First-principles data

Compound & Space group & Functional & Result \\
\hline
Ni$_2$IrSi & P4/mmm & r2SCAN & worst-axis ρ$_{0λ}$ 17.4 ×10⁻¹⁶ Ω m²; transport spin polarization P$_t$ 24 % \\
Na$_2$LiI$_3$ & Immm & r²SCAN+rVV10 & electron band mass 0.29 mₑ \\